Simulation summary

NaLi$_{2}$TaO$_{4}$ (sodium lithium tantalum oxide) [I-42m]; r2SCAN+SOC; valence spin splitting: 38 meV; valence spin splitting coefficient α: 0.22 eV Å; conduction spin splitting: 0.00 meV
C$_{12}$H$_{8}$Cl$_{2}$N$_{2}$O$_{4}$S [P-1]; r2SCAN+SOC; valence spin splitting: 0.00 meV; valence spin splitting coefficient α: 0.00 eV Å; conduction spin splitting: 0.00 meV; conduction spin splitting coefficient α: 0.00 eV Å
Ba$_{6}$Te$_{3}$Se$_{2}$S [C2/m]; r2SCAN+SOC; valence spin splitting: 0.00 meV; valence spin splitting coefficient α: 0.00 eV Å; conduction spin splitting: 0.00 meV; conduction spin splitting coefficient α: 0.00 eV Å
LiSrAlF6 [P-31c]; r2SCAN+SOC; valence spin splitting: 0.00 meV; valence spin splitting coefficient α: 0.00 eV Å; conduction spin splitting: 0.00 meV; conduction spin splitting coefficient α: 0.00 eV Å
C18H10Cl2 [P-1]; r2SCAN+SOC; valence spin splitting: 0.00 meV; valence spin splitting coefficient α: 0.00 eV Å; conduction spin splitting: 0.00 meV; conduction spin splitting coefficient α: 0.00 eV Å
YBiV2O8 [I-4m2]; r2SCAN+SOC; valence spin splitting: 17 meV; conduction spin splitting: 140 meV
YSb$_{5}$O$_{12}$ [R-3m]; r2SCAN+SOC; valence spin splitting: 0.00 meV; valence spin splitting coefficient α: 0.00 eV Å; conduction spin splitting: 0.00 meV; conduction spin splitting coefficient α: 0.00 eV Å
ZnHPO$_{4}$·H$_{2}$O [P-1]; r2SCAN+SOC; valence spin splitting: 0.00 meV; valence spin splitting coefficient α: 0.00 eV Å; conduction spin splitting: 0.00 meV; conduction spin splitting coefficient α: 0.00 eV Å